Calculated properties

When substitutional Mn at a Si site of the coincidence interface joining Si-terminated NiSi₂(111) to Ti-terminated TiN(111) (interfacial solute density of one atom per 0.88 nm², 7:12 surface cells in coincidence at 10.9°, TiN side strained by -2.8% and -2.8%) is calculated with r2SCAN (remark: not checked against measurements; an idealized interface, with no sites tried inside the TiN; the conductor would break within itself first), the free-surface segregation energy (substitutional, bulk NiSi₂ reference, solute on the NiSi₂ fracture face, negative = binding) is 0.61 eV.